Computed values

the reaction SiH4* → SiH3* + H* on Si-terminated CoSi2(111) precovered with 6.3 CH2CHCH2 per nm², 1.12 nm² cell
functional: harmonic transition-state theory on RPBE//rev-vdW-DF2
remark: the surface itself rearranges; the layer rearranges into a higher form than its reference, and a lower one may exist; the barrier may be too high, as the path starts above the reactants' lowest state; the search may have missed a lower arrangement of the layer; the barrier may be too low, as DFT didn't follow the whole path
log10 of the backward rate constant in site⁻¹ s⁻¹ at 300 °C and unit coverages: -2.4

the reaction cyclo[C(CH2CH2)CHCHCHCH]* + O* → cyclo[C(CH2CH)CHCHCHCH]* + OH* on Ir(100)
functional: harmonic transition-state theory on r2SCAN+rVV10//rev-vdW-DF2
remark: the same calculation in rev-vdW-DF2 missed its lab check on barriers
log10 of the backward rate constant in site⁻¹ s⁻¹ at 300 °C and unit coverages: 3.1

the reaction H2O2* → 2 OH* on W(110)
functional: harmonic transition-state theory on rev-vdW-DF2
remark: this method missed its lab check on barriers; no saddle, as the path falls straight to the products; a reactant or product has no intact minimum
log10 of the backward rate constant in site⁻¹ s⁻¹ at 300 °C and unit coverages: -30.0

the reaction SiH3CH3* → SiH2CH3* + H* on Si-terminated MnP-type RhSi(011) (axes b < a < c) precovered with 4.4 PF3 per nm², 1.58 nm² cell
functional: harmonic transition-state theory on RPBE//rev-vdW-DF2
log10 of the backward rate constant in site⁻¹ s⁻¹ at 300 °C and unit coverages: 10.6

Rh(CH2CHCH2)2(CH2CHCH)* → Rh(CH2CHCH2)2* + CH2CHCH* on Rh(100)
functional: harmonic transition-state theory on r2SCAN+rVV10//rev-vdW-DF2
remark: the same calculation in rev-vdW-DF2 missed its lab check on barriers; the path may not begin at the reactant's pose
log10 of the backward rate constant in site⁻¹ s⁻¹ at 300 °C and unit coverages: 7.3

surface reaction HI_ad → H_ad + I_ad on Ru(0001) in the presence of 11.8 preadsorbed O per nm², in-plane cell area 1.02 nm²
functional: harmonic transition-state theory on RPBE//rev-vdW-DF2
remark: the saddle is mainly another motion than the bond's breaking
log10 of the backward rate constant in site⁻¹ s⁻¹ at 300 °C and unit coverages: 6.9

the reaction SiH4* → SiH3* + H* on Mo(110) precovered with 2.7 N(CH3)2 per nm², 1.12 nm² cell
functional: harmonic transition-state theory on rev-vdW-DF2
remark: this method missed its lab check on clean surfaces' barriers
log10 of the backward rate constant in site⁻¹ s⁻¹ at 300 °C and unit coverages: 8.5
base-10 logarithm of the reaction probability per incident gas molecule at 300 °C, if not blocked by the layer: 0.0

reaction Al(CH3CH(CH2)CH3)(EtCp)* → Al(EtCp)* + CH3CH(CH2)CH3* on Al-terminated Ni2Al3(10-11)
functional: harmonic transition-state theory on rev-vdW-DF2
remark: this method missed its lab check on barriers
log10 of the backward rate constant in site⁻¹ s⁻¹ at 300 °C and unit coverages: 3.9

surface step Si3H8* → SiH3SiH2* + SiH3* on silicon/titanium-terminated C54-TiSi2(131), cell axes a < b < c
functional: harmonic transition-state theory on RPBE//rev-vdW-DF2
remark: an adsorbate has partly split; it probably has a faster way to split; only an estimate, as no saddle converged
log10 of the backward rate constant in site⁻¹ s⁻¹ at 300 °C and unit coverages: -0.7

SiBr3N(CH3)2* → SiBr2N(CH3)2* + Br* on the Sc/Si-terminated ScSi(010) surface (lattice constants c < a < b)
functional: harmonic transition-state theory on RPBE//rev-vdW-DF2
remark: it probably has a faster way to split; no saddle, as the path falls straight to the products; a reactant or product has no intact minimum; further bonds break past the saddle
log10 of the backward rate constant in site⁻¹ s⁻¹ at 300 °C and unit coverages: -8.1

the reaction SiH2I2* → SiH2I* + I* on Si-terminated TaSi2(10-12) precovered with 3.9 N(CH3)2 per nm², 1.53 nm² cell
functional: harmonic transition-state theory on rev-vdW-DF2
remark: this method missed its lab check on clean surfaces' barriers; the surface itself rearranges; the layer rearranges into a higher form than its reference, and a lower one may exist; an adsorbed state may be short-lived; only an estimate, as no saddle converged
log10 of the backward rate constant in site⁻¹ s⁻¹ at 300 °C and unit coverages: -0.8

the reaction CH3OH* + F* → CH3O* + HF* on Pt(111)
functional: harmonic transition-state theory on optB88-vdW//rev-vdW-DF2
remark: the same calculation in rev-vdW-DF2 missed its lab check on barriers
log10 of the backward rate constant in site⁻¹ s⁻¹ at 300 °C and unit coverages: 11.9